DFT results

With r2SCAN, we obtain for Sc migration by the vacancy mechanism in TaN (P-62m) (on Ta's site, paired with a vacancy of Ta) a Bader atomic charge of scandium in the transition-state configuration of 1.77 e, a m_Sc at the TS of 0 Bohr magnetons, a relaxation volume at the saddle point of 1.5 Å³ and a closest Sc-N contact in the saddle-point configuration of 2.16 Å.
With r2SCAN, we obtain for Sc migration by the vacancy mechanism in NiAl (Pm-3m) (on Al's site, paired with a vacancy of Al) a Bader atomic charge of scandium in the transition-state configuration of 1.50 e, a m_Sc at the TS of 0 Bohr magnetons, a relaxation volume at the saddle point of 7.3 Å³, a closest Sc-Ni contact in the saddle-point configuration of 2.51 Å and a closest Sc-Al contact in the saddle-point configuration of 2.86 Å.
Calculations on Sc on Nb's site in NbN (P-6m2) with r2SCAN yield a net Bader charge of scandium of 1.63 e, a μ(Sc) of 0.07 Bohr magnetons, a defect relaxation volume of 0.3 Å³, a shortest Sc-N interatomic distance of 2.27 Å and a shortest Sc-Nb interatomic distance of 2.87 Å.
With r2SCAN, we obtain for Sc on Si's site next to a vacancy of C in 4H-SiC (P63mc) (4H polytype, charge +1, on the C site with 4 Si at 1.88 to 1.90 Å and the Si site with 4 C at 1.88 to 1.89 Å, atom: Sc with 4 C at 2.12 to 2.90 Å, part of the defect) (remark: the vacancy's electrons may be shared out unevenly) a ground-state q_Bader(Sc) of 1.67 e.
With r²SCAN+rVV10, we obtain for Sc adatom on a free-standing 1H-MoSe2 monolayer with two neighbouring V_Se2 column vacancies, top and bottom Se missing in each (in its adsorbed configuration) a Sc Bader charge of 1.55 e, a Sc magnetic moment (Hirshfeld) of 0.17 Bohr magnetons, a net spin moment of 3 Bohr magnetons, a nearest-neighbour Sc–Se distance of 2.59 Å and a nearest-neighbour Sc–Mo distance of 2.82 Å.
Calculations on vacancy-mediated migration of scandium in OsAl (Pm-3m) (begun from Sc on an Os site and an Os vacancy, lowest pair configuration with Sc relocated to an Al site) with r2SCAN yield a net atomic charge of Sc from Bader analysis, lowest-energy state of 1.50 e, a Sc magnetic moment in the lowest-energy configuration of 0 Bohr magnetons, a ground-state relaxation volume of 7.3 Å³, a d_min(Sc-Os) in the lowest-energy configuration of 2.63 Å and a d_min(Sc-Al) in the lowest-energy configuration of 2.82 Å.
With r²SCAN+rVV10, we obtain for one Sc atom on free-standing monolayer 1T-PtS2 with one S vacancy in the upper face (where it lands from above) a Sc Bader charge of 1.63 e, a Sc magnetic moment (Hirshfeld) of 0.20 Bohr magnetons, a net spin moment of 1 Bohr magnetons and a nearest-neighbour Sc–Pt distance of 2.46 Å.
With r2SCAN, we obtain for Sc migration by the vacancy mechanism in VN (P-6m2) (on V's site, paired with a vacancy of V) (remark: a structure wasn't relaxed in its final electronic state) a Bader atomic charge of scandium in the transition-state configuration of 1.70 e, a m_Sc at the TS of 0.02 Bohr magnetons, a relaxation volume at the saddle point of 6.2 Å³, a closest Sc-N contact in the saddle-point configuration of 2.10 Å and a closest Sc-V contact in the saddle-point configuration of 2.66 Å.
Calculations on the V_{O}–Zr_{Sc} center in cubic scandium oxide (defect charge -1, Sc site with CN = 6, host d(Sc–O) = 2.08–2.16 Å) with r2SCAN (remark: the vacancy's electrons may be shared out unevenly) yield a Bader charge on a single Sc atom at 3.6 Å from the defect centre, the lower of 2 distinct values there of 1.96 e, a partial charge q from Bader analysis of one Sc atom 3.6 Å away from the defect center, the higher in signed value of 2 types there of 2.06 e, a Bader charge on a single O atom at 3.7 Å from the defect centre of -1.38 e, a Bader charge on a single O atom at 4.8 Å from the defect centre of -1.38 e and a Bader charge on a single O atom at 5.6 Å from the defect centre of -1.38 e.
With r2SCAN, we obtain for the V_{Mg}–Sc_{Mg} center in magnesium oxide (charge -1, atom: Sc with 6 O at 2.03 to 2.19 Å, part of the defect) a ground-state q_Bader(Sc) of 2.01 e.
Calculations on the Sc_{Hf}–F_{O} center in ordered Hf0.5Zr0.5O2 (Pc) (polar orthorhombic phase, Hf and Zr in alternate (001) planes, charge 0, on the O site with 2 Hf at 2.04 to 2.13 Å and 1 Zr at 2.17 Å, atom: Sc with 6 O at 2.11 to 2.31 Å and 1 F at 2.15 Å, part of the defect) with r2SCAN yield a ground-state q_Bader(Sc) of 2.13 e.